With PBEsol ΔSCF on r2SCAN+rVV10 geometries, we obtain for a C atom (bonded to 2 H, O and C; one of 5 alike) of gaseous pentaethoxoniobium (Nb(OEt)5) (in the isolated-molecule limit) (remark: its lab check passed, but lacked some of these elements) a C 1s CEBE (vs. vacuum, calibrated to one measured line) of 291.63 eV and a shift in C 1s core ionisation energy relative to carbon attached to 4 H in CH4 gas of 0.79 eV.
Calculations on the etch step (*NH)(*O)2SiF + HF(g) + H2O(g) → (*NH)(*O)SiF2 + *OH + H2O(g) (HF breaking the Si-O back bond, with H2O as the proton's relay; NH in place of one of the site's O neighbours) on α-cristobalite SiO2(101) with 4.9 single silanols per nm² (1.63 nm² cell) with RPBE//r2SCAN+rVV10 (remark: r2SCAN+rVV10 missed its lab check on barriers) yield an intrinsic activation barrier (referenced to the adsorbed reactants) of 1.44 eV, a transition state energy E_TS referenced to the free reactants of 0.73 eV and a reverse barrier from the adsorbed products of 0.60 eV.
Calculations on the reaction Si3H8(g) → SiH(SiH3)2* + H* (dissociative adsorption) at the two atoms of one dimer (bare Si and bare Si) on otherwise hydrogen-terminated Si(001) 2x1 surface (lateral cell area of 2.36 nm²) with HSE06-D3(BJ)//r2SCAN+rVV10 with a ωB97M-V cluster correction (remark: not checked against measurements) yield an adsorption energy of the reactant before it reacts (negative values mean binding) of -0.77 eV and a reaction energy from separated reactants to product of -2.81 eV.
With HSE06 on HSE06+D3(BJ) geometries, we obtain for an S atom (bonded to 3 Mo at 2.39 Å; 1.6 Å into the monolayer MoS2 from the interface) in a stack of monolayer MoS2 capped with amorphous Al2O3 (remark: one small model of the interface) an IAO atomic charge of sulfur in the electronic ground state of -0.18 e.
With PBEsol on r2SCAN geometries, we obtain for Cu_Ta substitutional defect in amorphous Ni50Ta50 (averaged over the different sites) (remark: not checked against measurements; a learned potential made the glass; only 2 sites gave a value) a ΔE_sub, reference: bulk Cu, bulk Ta of 0.12 eV.
Calculations on Ir/1H-MoS2 free-standing monolayer with two adjacent top-face S monovacancies (one Ir atom) (TS for passing through the sheet) with r2SCAN+rVV10 (remark: the highest hop lies on one face, not in the crossing) yield a height above the mid-plane of the sheet of -2.93 angstrom, an atoms-in-molecules (AIM) charge on Ir of 0.27 e, a local magnetic moment on the Ir atom from Hirshfeld partitioning of 1.26 Bohr magnetons, a total magnetic moment of 1 Bohr magnetons, a minimum Ir–S distance of 2.20 angstrom and a minimum Ir–Mo distance of 3.08 angstrom.
Calculations on one In dopant at a first-layer W lattice site of the W(110) slab with BEEF-vdW on rescaled rev-vdW-DF2 geometries (remark: the same calculation in rev-vdW-DF2 missed its lab check on pure metals) yield a ΔE for host + InH3(g) → host with In in place of one W + 3/2 H2(g) + W(s) of -2.80 eV and a segregation energy E_seg with respect to the same type of site at a depth of 4.4 Å (negative if this site is favoured) of -2.84 eV.
With r²SCAN, we obtain for an In atom (bonded to 5 O; 3.51 Å from the defect) at interstitial H (charge -1; as H on metal; nearest metals In at 1.7 Å, In at 2.0 Å, Ga at 3.2 Å, Ga at 3.5 Å and In at 3.5 Å) in a-InGaO (In:Ga = 1:1) (remark: such values missed their lab check, which had only other elements; a learned potential made the glass; usually not the lowest form at this charge; includes a lasting rearrangement of the glass) a ¹¹⁵In NQCC (C_Q) of 245 MHz and a quadrupole asymmetry parameter η of 0.12.
Calculations on Cu migration by the vacancy mechanism in MoN (space group Pnma) (on Mo's site, paired with a vacancy of Mo, axes b < c < a) with optB86b-vdW on r2SCAN geometries (remark: not checked against measurements; the perfect host can distort, which makes this less sure; a structure wasn't relaxed in its final electronic state) yield a solute–vacancy binding energy (positive = attractive) of 0.23 eV.
Calculations on the gas-phase reaction SiF2 → SiF + F with r2SCAN-D4//PBE0-D3(BJ) yield a reaction enthalpy Δ_rH at T = 298 K of 633.5 kJ mol⁻¹.
With r²SCAN, we obtain for phosphorus-site fluorine in zinc-blende aluminum phosphide (relaxed off-site F configuration, +2 charge state) an off-centre shift of fluorine relative to the lattice site of 0.84 angstrom.
Calculations on the second intermediate in the aqueous cleavage of the Si-Si bond of SiH(OSiH3)(SiH3)-SiH3 (a cluster model of silicon's native oxide) by water (3 further explicit waters, in pure water, associative path; at this point: adduct) with ωB97M-V/SMD//B3LYP-D4 yield a Wiberg bond order (WBO) of the silicon–silicon bond to the leaving group of 0.94, an IAO atomic charge at the Si centre of 0.71 e and an IAO charge on the leaving Si of 0.31 e.